First-principles data

RPBE against the same mixture run on As₄CaY₅ in P3̄m1, compare: mixture finished: E_RPBE(compound) − E_RPBE(competing-phase mixture) = 39 meV per atom
RPBE against the same mixture run on Ca₂SbSn₅ in P4/mmm, compare: mixture finished: E_RPBE(compound) − E_RPBE(competing-phase mixture) = 55 meV per atom
RPBE against the same mixture run on half-Heusler RuSbZr, compare: mixture finished: E_RPBE(compound) − E_RPBE(competing-phase mixture) = 57 meV per atom
RPBE against the same mixture run on Al₇Cu₄Ru in R3̄m, compare: mixture finished: E_RPBE(compound) − E_RPBE(competing-phase mixture) = 42 meV per atom
RPBE against the same mixture run on half-Heusler CuMgSn, compare: mixture finished: E_RPBE(compound) − E_RPBE(competing-phase mixture) = -36 meV per atom
RPBE against the same mixture run on barium hydride fluoride (BaHF) in P4/nmm, compare: mixture finished: E_RPBE(compound) − E_RPBE(competing-phase mixture) = 65 meV per atom
RPBE against the same mixture run on YCu2In in P63/mmc, compare: mixture finished: E_RPBE(compound) − E_RPBE(competing-phase mixture) = 29 meV per atom
RPBE against the same mixture run on Ga₂LuMg₂ in I4/mmm, compare: mixture finished: E_RPBE(compound) − E_RPBE(competing-phase mixture) = 50 meV per atom
RPBE against the same mixture run on Na₃TaTe₄ in I4̄3m, compare: mixture finished: E_RPBE(compound) − E_RPBE(competing-phase mixture) = 36 meV per atom
RPBE against the same mixture run on Cu₂O₂Sr in I4₁/amd, compare: mixture finished: E_RPBE(compound) − E_RPBE(competing-phase mixture) = -12 meV per atom
RPBE against the same mixture run on Mg3AlN3 in R3m, compare: mixture finished: E_RPBE(compound) − E_RPBE(competing-phase mixture) = 67 meV per atom
RPBE against the same mixture run on CaAg5P in P4/nmm, compare: mixture finished: E_RPBE(compound) − E_RPBE(competing-phase mixture) = 49 meV per atom